{"formula": "Ta₂Te₃ (201̄) on a Ni₂B (110) substrate", "xc": "r2SCAN+rVV10", "work per unit area to separate the interface into two free surfaces [J/m²]": 1.65, "shortest interfacial contact distance [Å]": 2.40, "Φ(Ta₂Te₃) − Φ(Ni₂B) [eV]": 0.09}
{"formula": "monoclinic MoTe₂ (001) on an YPt₂ (111) substrate", "xc": "r2SCAN+rVV10", "work per unit area to separate the interface into two free surfaces [J/m²]": 1.43, "shortest interfacial contact distance [Å]": 2.56, "Φ(MoTe₂) − Φ(YPt₂) [eV]": 1.02}
{"formula": "substitutional Pt on the Co site at the CoSi₂(001)/Si(001) interface (7-fold model)", "case": "1.69·10¹⁴ at./cm²", "xc": "r2SCAN meta-GGA", "remark": "an idealized interface; this method failed its lab check", "change in n-type Schottky barrier height (doped − undoped) [eV]": -0.06}
{"formula": "gallium replacing silicon at the interface between NiSi(101) and Si(111)", "case": "1.95·10¹⁴ at./cm²", "xc": "HSE06 hybrid DFT", "remark": "an idealized interface; the same calculation in r2SCAN failed its lab check", "impurity energy at the interface relative to the Si interior [eV]": -1.22, "energy of segregation to the interface from within NiSi [eV]": -0.39, "partition energy ΔE_part (NiSi − Si) [eV]": -0.83, "change in n-type Schottky barrier height (doped − undoped) [eV]": 0.14}
{"formula": "vertical PdS₂/SnSe₂ heterostructure of monolayers", "xc": "HSE06 with r2SCAN's spin-orbit shift", "theoretical band gap Eg of SnSe₂ [eV]": 1.452, "theoretical band gap Eg of PdS₂ [eV]": 2.214}
{"formula": "P-3m1 PtTe2(0001) on R-3m UO2F2(0001)", "xc": "r2SCAN+rVV10 with HSE06 band edges", "remark": "this method failed a lab check: a barrier's change between two metals on one substrate", "electron barrier height [eV]": 0.88, "hole barrier height [eV]": 3.42}
{"formula": "crystalline Ru₃Re on top of HfO₂, with 7 O/nm² at the interface", "xc": "r2SCAN meta-GGA", "remark": "a learned potential made the glass", "electrode work function (WF) after interface cleavage [eV]": 6.111, "work per unit area to separate the interface without relaxation [J/m²]": 1.623}
{"formula": "Ca₃BN₃ (110) covered by RuAl₂ (101)", "xc": "r2SCAN+rVV10 with HSE06 band edges", "valence band offset of RuAl₂ with respect to Ca₃BN₃ [eV]": 1.27, "conduction band offset of RuAl₂ with respect to Ca₃BN₃ [eV]": 0.57}
{"formula": "a-SiO₂/largely crystalline HfO₂ with a mixed HgO_x–SnO_x layer (50% Hg, 50% Sn)", "xc": "r2SCAN meta-GGA", "remark": "a learned potential made the glass", "gate threshold voltage shift [V]": -0.387, "extra thickness [Å]": 2.672, "relative energy per cation (crystalline oxide = 0) [eV]": 0.333}
{"formula": "Pa-3 MgTe2(110) on P-3m1 La2O3(0001)", "xc": "r2SCAN+rVV10 with HSE06 band edges", "valence band offset of MgTe₂ with respect to La₂O₃ [eV]": 1.76, "conduction band offset of MgTe₂ with respect to La₂O₃ [eV]": -1.77}
{"formula": "TiAl₃ (112)/ScAl₃N₄ (010) [wurtzite (11-20)] interface", "xc": "r2SCAN+rVV10 with HSE06 band edges", "remark": "this method failed a lab check: a barrier's change between two metals on one substrate", "electron barrier height [eV]": 1.79, "hole barrier height [eV]": 3.25}
{"formula": "R-3m Sr3V2O8(01-12) on P42/nmc ZrO2(001)", "xc": "r2SCAN+rVV10", "work per unit area to separate the interface into two free surfaces [J/m²]": 1.04, "shortest interfacial contact distance [Å]": 2.15, "interfacial dipole [eV]": -1.75}
{"formula": "CuAl₂ (110) on a SiC (110) [F4̄3m] substrate", "xc": "r2SCAN+rVV10", "remark": "this method failed a lab check: work of separation", "work per unit area to separate the interface into two free surfaces [J/m²]": 2.65}
{"formula": "β-Al₁.₅In₀.₅O₃/β-Ga₂O₃ interface on β-Ga₂O₃(001)", "xc": "a dielectric-dependent hybrid with spin–orbit coupling", "remark": "this method failed a lab check: barrier for holes", "valence band offset of β-Al₁.₅In₀.₅O₃ with respect to β-Ga₂O₃ [eV]": -0.254}
{"formula": "NiSi (001) on a RhF₃ (011̄2) substrate", "xc": "r2SCAN+rVV10", "remark": "this method failed a lab check: work of separation", "work per unit area to separate the interface into two free surfaces [J/m²]": 2.31}
{"formula": "SiGe (110) covered by AlAs (110), fit 2", "xc": "HSE06 hybrid DFT", "remark": "this method missed its lab check", "valence band offset of AlAs with respect to SiGe [eV]": -0.84, "conduction band offset of AlAs with respect to SiGe [eV]": 0.11}
{"formula": "ScSi on a Si (110) substrate, with Hf segregated at the interface", "xc": "r2SCAN with HSE06 band edges", "remark": "this method failed its lab check", "electron barrier height [eV]": 0.42, "hole barrier height [eV]": 0.69}
{"formula": "amorphous Si0.8Zr0.2O2 on monolayer WS2", "xc": "r2SCAN with hybrid band edges", "remark": "a learned potential made the glass; this method failed its lab check", "ΔEc (Si₀.₈Zr₀.₂O₂ relative to WS₂) [eV]": 2.551, "ΔEv (hole barrier) [eV]": 4.341}
{"formula": "4H-SiC channel with an Al₀.₉Si₀.₁O₀.₃₄N₀.₈ dielectric", "xc": "dielectric-dependent PBE0", "remark": "a learned potential made the glass", "theoretical electronic band gap of the insulating layer [eV]": 4.519}
{"formula": "bilayer NbRhTe4", "xc": "r2SCAN+rVV10", "remark": "this method failed a lab check: work of separation", "energy per unit area required to separate the layers [J/m²]": 0.371}
{"formula": "Zn₀.₈₁₂₅Mg₀.₁₈₇₅S₀.₁₈₇₅Se₀.₈₁₂₅/GaAs interface on Ge(110)", "xc": "HSE06 with spin–orbit coupling", "valence band offset of Zn₀.₈₁₂₅Mg₀.₁₈₇₅S₀.₁₈₇₅Se₀.₈₁₂₅ with respect to GaAs [eV]": -1.214, "theoretical band gap Eg of Zn₀.₈₁₂₅Mg₀.₁₈₇₅S₀.₁₈₇₅Se₀.₈₁₂₅ [eV]": 2.609, "theoretical band gap Eg of GaAs [eV]": 1.306}
{"formula": "CuAlTe₂ (001) covered by AlInAs₂ (001) [zincblende (100)], fit 4", "xc": "r2SCAN+rVV10 with HSE06 band edges", "remark": "not checked against measurements", "valence band offset of AlInAs₂ with respect to CuAlTe₂ [eV]": -0.46, "conduction band offset of AlInAs₂ with respect to CuAlTe₂ [eV]": -1.17}
{"formula": "Al (110)–1L-SnSe₂ interface", "xc": "r2SCAN+rVV10", "remark": "the sheet didn't stay whole", "energy per unit area to separate the interface into unrelaxed slabs [J/m²]": 6.053, "interlayer spacing at the contact [Å]": 1.304, "WF of the contact [eV]": 4.166, "vacuum level with the sheet relative to that without it [eV]": 1.554}
{"formula": "Rh(111) on Y2SiO5(001) (X2 oxyorthosilicate structure)", "xc": "r2SCAN+rVV10", "remark": "this method failed a lab check: a work of adhesion's change between two substrates", "reversible work per unit area to separate the interface into two free surfaces [J/m²]": 1.20, "adhesion work (no more than twice the surface energy of the metal) [J/m²]": 1.20, "contact angle [degrees]": 123}